Computed values

According to DFT-r2SCAN, Mg5Si (#189) has a volume of 20.7 Å³ per atom.